With BEEF-vdW + harmonic transition-state theory on rescaled rev-vdW-DF2 geometries and vibrations, we obtain for N diffusion into the Ni/Si-terminated NiSi(010) surface (in the b < a < c setting, the least strongly adsorbed atom of 5.2 N atoms/nm² (3 atoms/cell), the others still on the surface, from the most stable adsorbed site to the most stable site in the top 2.15 Å) (remark: not checked against measurements) a lg(k/s⁻¹) at 200 °C of -12.9, a lg(k/s⁻¹) at 300 °C of -8.3 and a lg(k/s⁻¹) at 400 °C of -5.2.
With transition-state theory on r²SCAN+rVV10, we obtain for the reaction Sn-O + NH3 → Sn-NH2 + H-O of one molecule with one Sn-O bond in SnO<sub>2</sub> glass (breaking one 2.05 Å bond, chosen for its low saddle-point energy, between an attacked Sn with 5 O ligands and a leaving O linking 3 Sn at 106° and 126° to the bond) (remark: not checked against measurements; a learned potential made the glass; other bonds change too; the search is unsure in glasses with a metal; includes the molecule's move from another atom, where it may react more easily; the attacked bond doesn't fully break; no tunnelling or back reaction) a log10 rate coefficient (s⁻¹, molecule already at the bond, 400 °C) of 10.5 and a log10 rate coefficient (s⁻¹, molecule already at the bond, 900 °C) of 11.8.
Calculations on Cl in-diffusion at the Ni-terminated δ-Ni<sub>2</sub>Si(100) surface (axes b < a < c, 1.9 Cl atoms/nm², from its most stable site on the surface to that 2.15 to 4.3 Å deep) with r²SCAN+rVV10 + harmonic transition-state theory on rescaled rev-vdW-DF2 geometries and vibrations (remark: not checked against measurements; a whole plane shifted sideways, so it may depend on the slab's size; the saddle leads to a state with a displaced host atom) yield a lg(k/s⁻¹) at 200 °C of -75.2, a lg(k/s⁻¹) at 300 °C of -60.0 and a lg(k/s⁻¹) at 400 °C of -49.2.
With RPBE + harmonic transition-state theory on rescaled rev-vdW-DF2 geometries and vibrations, we obtain for P migration (inward) at PtSi(011) (Si termination) (b<a<c, 1.3 P/nm², from the preferred site on the surface down to the preferred site no deeper than 2.37 Å) (remark: not checked against measurements; the saddle leads to a state with a displaced host atom) a lg(k/s⁻¹) at 200 °C of -17.5, a lg(k/s⁻¹) at 300 °C of -12.3 and a lg(k/s⁻¹) at 400 °C of -8.6.